Computed values

| compound | case | functional | remark | O–Mg bond length [Å] | interatomic distance of the O-C bond (substrate to adsorbate) [Å] |
|---|---|---|---|---|---|
| bare MgO(100) | surface O atom (bonded to Mg, and to C of the adsorbate; 2.2 Å above the adsorbate-free surface's top heavy atom) beside reacted hexafluorobutadiene (split into C4F5 (on Mg and O) and F (on Mg)), coverage 0.71 per nm² | r2SCAN+rVV10 | other products may be lower | 2.04 | 1.23 |